Simulation summary

Calculations on AlN(10-10) with a CaSO4(001) overlayer with r2SCAN+rVV10 yield a work of separation W_sep of 0.779 J/m^2, a minimum interfacial distance of 1.89 Å and an interfacial dipole of -0.598 eV.
Calculations on Ti(0001) with a Zr(0001) overlayer with r2SCAN+rVV10 yield a work of separation W_sep of 3.88 J/m^2, a minimum interfacial distance of 2.73 Å and a work function difference (Zr minus Ti) of -0.352 eV.
With r2SCAN+rVV10, we obtain for Fm-3m CsH(100) on Fm-3m BaS(100) a work of separation W_sep of 0.532 J/m^2, a minimum interfacial distance of 2.97 Å and an interfacial dipole of -1.37 eV.
With r2SCAN+rVV10, we obtain for Nb(100) with a TiN(100) overlayer a work of separation W_sep of 2.78 J/m^2, a minimum interfacial distance of 2.23 Å and a work function difference (TiN minus Nb) of -0.801 eV.
Calculations on Ta(110) with a NbTe2(20-1) overlayer with r2SCAN+rVV10 yield a work of separation W_sep of 1.92 J/m^2, a minimum interfacial distance of 2.73 Å and a work function difference (NbTe2 minus Ta) of 0.0437 eV.
With r2SCAN+rVV10, we obtain for P42/mnm Ti2N(110) on Fm-3m Cu(110), fit 3 a work of separation W_sep of 4.31 J/m^2, a minimum interfacial distance of 2.39 Å and a work function difference (Ti2N minus Cu) of -1.30 eV.
With r2SCAN+rVV10, we obtain for Bi4O7(010) with a Ga2Te5(100) overlayer a work of separation W_sep of 0.378 J/m^2, a minimum interfacial distance of 3.00 Å and an interfacial dipole of 1.06 eV.
With r2SCAN+rVV10, we obtain for Pnma Na2S5(011) on P2/c InNbO4(110) a work of separation W_sep of 0.456 J/m^2, a minimum interfacial distance of 2.34 Å and an interfacial dipole of -0.858 eV.